Simulation summary

Calculations on the reaction MoCl5* + SiH3* → MoCl4* + SiH3Cl* on Si-terminated hexagonal MoSi2(10-11) with rev-vdW-DF2 (remark: this method missed its lab check; the surface itself rearranges; close to its periodic image, so may depend on the cell's size; only an estimate, as no saddle converged) yield an activation barrier from the separately adsorbed reactants of 1.21 eV.

With r2SCAN+rVV10//rev-vdW-DF2, we obtain for the conversion of adsorbed CHC(C)O and adsorbed oxygen into adsorbed CC(C)O and adsorbed OH on Mo(111) (remark: the same calculation in rev-vdW-DF2 missed its lab check) an activation barrier from the separately adsorbed reactants of 2.03 eV.

With RPBE//rev-vdW-DF2, we obtain for H transfer from NH3* to hfac* to form Hhfac* and NH2* on the Ir(211) surface (Hhfac: hexafluoroacetylacetone (enol), hfac: hexafluoroacetylacetonate) (remark: a lower minimum lies just before the saddle) an activation barrier from the separately adsorbed reactants of 1.21 eV.

With r2SCAN+rVV10//rev-vdW-DF2, we obtain for cyclo[C(C(CH)(CH3))CHCHC(CH3)CHCH](ads) + O(ads) → cyclo[C(C(CH)(CH3))CHCHC(CH2)CHCH](ads) + OH(ads) on Ru(10-11) (remark: the same calculation in rev-vdW-DF2 missed its lab check) an activation barrier from the separately adsorbed reactants of 1.09 eV.

With RPBE//rev-vdW-DF2, we obtain for the reaction Ti(N(CH3)2)2* + H* → Ti(N(CH3)2)* + HN(CH3)2* on Al-terminated Al3Ti(110) (remark: the saddle is only one stage's, and another may be higher; DFT didn't follow the whole path) an activation barrier from the separately adsorbed reactants of 1.09 eV.

Calculations on the step from cyclo[CH2CHCHCHCHCHCHCH]* and O* (initial state) to cyclo[CHCHCHCHCHCHCHCH]* and OH* (final state) on the Cu(111) facet with r2SCAN+rVV10//rev-vdW-DF2 (remark: the same calculation in rev-vdW-DF2 missed its lab check) yield an activation barrier from the separately adsorbed reactants of 0.58 eV.

With rev-vdW-DF2, we obtain for the reaction Sc(Me-amd)Cp2* + H* → ScCp2* + HMe-amd* on Al/Sc-terminated Al3Sc(111) (HMe-amd: N,N'-dimethylacetamidine, Me-amd: N,N'-dimethylacetamidinate) (remark: this method missed its lab check; only an estimate, as no saddle converged) an activation barrier from the separately adsorbed reactants of 2.56 eV.

With optB88-vdW//rev-vdW-DF2, we obtain for the reaction RhH* + H* → Rh* + H2* on Al/Rh-terminated RhAl(110) (remark: the same calculation in rev-vdW-DF2 missed its lab check; only an estimate, as no saddle converged) an activation barrier from the separately adsorbed reactants of 1.36 eV.